Calculated properties

harmonic transition-state theory on r²SCAN+rVV10//rev-vdW-DF2 gives the reaction Rh(acac)3* → Rh(CH3C(O)CC(CH3)O)(acac)2* + H* on Al/Rh-terminated RhAl(110) (acac: acetylacetonate) (remark: the same calculation in rev-vdW-DF2 missed its lab check on barriers) a log10 of the forward rate constant in s⁻¹ (200 °C) of 5.0, a log10 of the forward rate constant in s⁻¹ (300 °C) of 6.5, a log10 of the forward rate constant in s⁻¹ (400 °C) of 7.5 and a log10 of the reaction probability per collision from the gas (300 °C) of -2.5.
DFT (PBEsol) gives a cluster of 2 Rh atoms on the clean β-Mo2N(001) surface (lowest-energy 3D or upright configuration) a shortest Rh-Rh distance within the cluster of 2.25 Å, a shortest distance to a surface Mo atom of 2.58 Å, a net Bader charge on the cluster of -0.64 e, a net Hirshfeld spin moment on the cluster of 1.4 μB and an adhesion energy against the free cluster frozen in this shape (positive if bound) of 5.19 eV.
PBEsol (partly with r²SCAN force constants) + T-matrix and Boltzmann transport predicts that a tin-for-gallium substitution in alpha-Ga2O3 (q = +1, defect density 1×10²⁰ cm⁻³, RTA at 300 K, without phonon-carrier scattering) (remark: the same calculation in r2SCAN missed its lab check on dopants that give free carriers; the defect's scattering is probably a little low) has a phonon frequency (below which 50% of the heat is carried) of 2.5 THz and a phonon mean free path (below which 50% of the heat is carried) of 64 nm.
RPBE-D3//r²SCAN+rVV10 gives atomic Cl adsorbed on dried amorphous SiO2, with strained, exposed Si and 1.4 free OH per nm² (adsorbate surface density 0.69 × 10¹⁸ m⁻²) (remark: the same calculation in r2SCAN+rVV10 missed its lab check; one small patch, and a learned potential made the glass; the surface is metastable, as it has a lower form) an adsorption energy (negative if bound) of -1.11 eV and an adsorption energy (against half a free Cl2 molecule) of 0.19 eV.
r2SCAN meta-GGA gives hydrogen interstitial migration in N1 V1 (P-6m2) (at the energy maximum along the 3D migration pathway, H 1-fold coordinated by N, host N pushed off regular sites) a Bader charge of H of 0.17 e and a Bader volume of H of 1.5 Å³.
harmonic transition-state theory on RPBE//rev-vdW-DF2 gives the surface reaction CH3CNCH3(ads) + O(ads) → CH3NCCH2(ads) + OH(ads) on Cu(111) a log10 of the forward rate constant in s⁻¹ (200 °C, per site at unit coverages) of 4.1, a log10 of the forward rate constant in s⁻¹ (300 °C, per site at unit coverages) of 5.4, a log10 of the forward rate constant in s⁻¹ (400 °C, per site at unit coverages) of 6.3 and a log10 of the backward rate constant in s⁻¹ (300 °C, per site at unit coverages) of 9.9.
a mean-field microkinetic model on r²SCAN+rVV10//rev-vdW-DF2 (worse than guessing on published processes) gives thermal ALD of Ru on Ru(0001) from Ru(acac)2(CO)2, then HCHO (doses: 10 Pa for 2 s then 100 Pa for 10 s, with 5 s purges, acac: acetylacetonate) (remark: this model missed its lab check; the model has no sink for the precursor's carbon, so any that stays limits growth; no growth of Ru, with solid C favoured; that may be false, as this functional puts deposition too far uphill; not yet steady) a net Ru growth per cycle (200 °C) of 0.0079 atoms/nm².
PBE0-D3(BJ)//ωB97X-D3(BJ) predicts that the gas-phase ion-pair formation e⁻ + AlMe(OMe)2 → Al(OMe)2⁺ + CH3⁻ + e⁻ (remark: not checked against measurements) has a thermochemical threshold energy at 0 K of 10.48 eV.
ωB97X-D3(BJ) predicts that the transition state of the gas-phase protolysis In(CH3)3 + HI → In(CH3)2I + CH4 (singlet path) has a magnitude of the imaginary frequency of 634 cm-1 and a total Hirshfeld charge on the first reactant's atoms of 0.01 e.
transition-state theory on HSE06-D3(BJ)//r²SCAN+rVV10 predicts that the reaction C4H10O3P* + H2O → BuPO3H2 + OH* at a full inhibitor layer of butylphosphonic acid (bound by BuPO3H2 + OH* → PC4H10O3* + H2O; 5.6 per nm²) on Cu2O(100) with 5.6 bridging OH per nm² (a model of copper's native oxide) (1.43 nm² cell, gas at 10 Pa) (remark: r2SCAN+rVV10 missed its lab check on layers' densities and losses; a higher saddle may lie on the way) has a Arrhenius activation energy of the reaction from the adsorbed state (250 °C) of 1.32 eV, a log10 of the rate constant of the reaction from the adsorbed state in s⁻¹ (250 °C) of -2.9, a log10 of the reverse rate constant in s⁻¹ (250 °C) of 10.0 and a log10 of the reaction probability per collision (250 °C) of -16.2.
DFT (PBEsol) predicts that polar orthorhombic (Pca21) HfO2 with La on 6.25% of the cation sites and compensating vacancies on 1.56% of the O sites (coherently strained (001) film, +2% biaxial, disorder represented by one Hf30La2O63 quasirandom cell, single ferroelectric domain, 1-axis long, 3-axis parallel to the fluorite-referenced polarization) (remark: not checked against measurements) has a piezoelectric constant d33,f of a clamped film (along its normal) of -6.40 pm/V.
HSE06 (partly with r²SCAN force constants) + T-matrix and Boltzmann transport predicts that a germanium-for-indium substitution in cubic In2O3 (In site with S6 symmetry, charge state +1, free-carrier scattering neglected, defect concentration 1 × 10²⁰ cm⁻³) (remark: the same calculation in r2SCAN missed its lab check on dopants that give free carriers; the defect's scattering is probably a little low) has a lattice thermal conductivity at 200 K of 20.5 W/(m K), a lattice thermal conductivity at 400 K of 8.97 W/(m K) and a lattice thermal conductivity at 600 K of 6.06 W/(m K).